Simulation summary

Q: What does r2SCAN give for rhombohedral Al4Co2Ir (R-3m, rhombohedral)?
A: The ħω_p (intraband, unscreened) is 3.44 eV, the lowest plasmon energy is 20.11 eV, the plasmonic figure of merit −ε′/ε″ at 633 nm is 0.15, the solar-weighted absorptance of an optically thick sample is 43 %, the VLT (10 nm film) is 35 % and the mean imaginary dielectric constant ε₂ due to interband transitions at wavelengths of 800 to 2500 nm is 41.

Task: estimate the r2SCAN result for trigonal AsCuSe (P-3m1, trigonal).
Answer: ħω_p (intraband, unscreened) 3.18 eV, minimum unscreened plasma energy over polarizations 3.08 eV, lowest plasmon energy 17.77 eV, solar-weighted absorptance of an optically thick sample 58 %, VLT (10 nm film) 47 % and width of the hyperbolic region 0.00 eV

Task: estimate the r2SCAN result for orthorhombic AuNbRu (Cmcm, orthorhombic).
Answer: ħω_p (intraband, unscreened) 3.60 eV, minimum unscreened plasma energy over polarizations 2.07 eV, lowest plasmon energy 11.18 eV, solar-weighted absorptance of an optically thick sample 40 %, VLT (10 nm film) 12 % and width of the hyperbolic region 0.00 eV

Task: estimate the r2SCAN result for orthorhombic AlLa6Zn2 (Immm, orthorhombic).
Answer: ħω_p (intraband, unscreened) 1.83 eV, lowest plasmon energy 11.16 eV, plasmonic figure of merit −ε′/ε″ at 633 nm 0.55, solar-weighted absorptance of an optically thick sample 33 %, VLT (10 nm film) 24 % and width of the hyperbolic region 0.00 eV

Q: What does r2SCAN give for tetragonal CaIr3Ti2 (P4/mmm, tetragonal)?
A: The ħω_p (intraband, unscreened) is 3.83 eV, the minimum unscreened plasma energy over polarizations is 3.28 eV, the lowest plasmon energy is 11.92 eV, the solar-weighted absorptance of an optically thick sample is 45 %, the VLT (10 nm film) is 21 % and the width of the hyperbolic region is 0.00 eV.

Task: estimate the r2SCAN result for tetragonal Ga2ScZr2 (P4/mbm, tetragonal).
Answer: ħω_p (intraband, unscreened) 2.59 eV, lowest plasmon energy 15.57 eV, plasmonic figure of merit −ε′/ε″ at 633 nm 0.21, solar-weighted absorptance of an optically thick sample 46 %, VLT (10 nm film) 37 % and width of the hyperbolic region 0.00 eV

Task: estimate the r2SCAN+rVV10 result for tetragonal BaCaZn (P4/nmm, tetragonal).
Answer: ħω_p (intraband, unscreened) 3.34 eV, minimum unscreened plasma energy over polarizations 2.71 eV, lowest plasmon energy 8.12 eV, plasmonic figure of merit −ε′/ε″ at 633 nm 1.0, solar-weighted absorptance of an optically thick sample 37 % and VLT (10 nm film) 46 %

Q: What does r2SCAN give for tetragonal NiPtRhV (I-4m2, tetragonal)?
A: The ħω_p (intraband, unscreened) is 3.93 eV, the lowest plasmon energy is 22.67 eV, the solar-weighted absorptance of an optically thick sample is 32 %, the VLT (10 nm film) is 7 %, the width of the hyperbolic region is 0.00 eV and the mean imaginary dielectric constant ε₂ due to interband transitions at wavelengths of 800 to 2500 nm is 56.

Q: What does r2SCAN give for monoclinic HfIn2Pd8 (C2/m, monoclinic)?
A: The ħω_p (intraband, unscreened) is 3.82 eV, the minimum unscreened plasma energy over polarizations is 3.64 eV, the plasmonic figure of merit −ε′/ε″ at 633 nm is 0.15, the solar-weighted absorptance of an optically thick sample is 39 %, the VLT (10 nm film) is 24 % and the width of the hyperbolic region is 0.00 eV.

Q: What does r2SCAN give for tetragonal La3Mg4 (I4/mmm, tetragonal)?
A: The ħω_p (intraband, unscreened) is 4.19 eV, the minimum unscreened plasma energy over polarizations is 2.99 eV, the lowest plasmon energy is 10.50 eV, the plasmonic figure of merit −ε′/ε″ at 633 nm is 0.63, the solar-weighted absorptance of an optically thick sample is 31 % and the VLT (10 nm film) is 23 %.

Q: What does r2SCAN give for hexagonal Al3Hf3Pd2Pt (P-6, hexagonal)?
A: The ħω_p (intraband, unscreened) is 1.97 eV, the minimum unscreened plasma energy over polarizations is 1.43 eV, the lowest plasmon energy is 17.63 eV, the solar-weighted absorptance of an optically thick sample is 44 %, the VLT (10 nm film) is 18 % and the width of the hyperbolic region is 0.00 eV.

Task: estimate the r2SCAN result for tetragonal InPd2Ti2 (P42/mnm, tetragonal).
Answer: ħω_p (intraband, unscreened) 2.88 eV, minimum unscreened plasma energy over polarizations 2.13 eV, lowest plasmon energy 11.27 eV, plasmonic figure of merit −ε′/ε″ at 633 nm 0.15, solar-weighted absorptance of an optically thick sample 40 % and VLT (10 nm film) 20 %

Q: What does r2SCAN+rVV10 give for Ca3Bi5 (I-4m2)?
A: The ħω_p (intraband, unscreened) is 3.15 eV, the minimum unscreened plasma energy over polarizations is 2.17 eV, the lowest plasmon energy is 13.29 eV, the plasmonic figure of merit −ε′/ε″ at 633 nm is 0.51, the solar-weighted absorptance of an optically thick sample is 33 % and the VLT (10 nm film) is 21 %.

Q: What does r2SCAN give for Y6C2Te3S (C2/m)?
A: The ħω_p (intraband, unscreened) is 3.12 eV, the minimum unscreened plasma energy over polarizations is 1.74 eV, the lowest plasmon energy is 1.16 eV, the width of the transparent region above the plasmon frequency is 0.00 eV, the solar-weighted absorptance of an optically thick sample is 65 % and the VLT (10 nm film) is 40 %.

Task: estimate the r2SCAN result for tetragonal Ir2Rh3Zn (P4/mmm, tetragonal).
Answer: ħω_p (intraband, unscreened) 6.67 eV, minimum unscreened plasma energy over polarizations 5.44 eV, plasmonic figure of merit −ε′/ε″ at 633 nm 0.53, solar-weighted absorptance of an optically thick sample 23 %, VLT (10 nm film) 10 % and width of the hyperbolic region 0.00 eV

Q: What does r2SCAN give for β1-NiZn?
A: The ħω_p (intraband, unscreened) is 6.32 eV, the minimum unscreened plasma energy over polarizations is 5.39 eV, the lowest plasmon energy is 13.72 eV, the plasmonic figure of merit −ε′/ε″ at 633 nm is 0.49, the solar-weighted absorptance of an optically thick sample is 37 % and the VLT (10 nm film) is 35 %.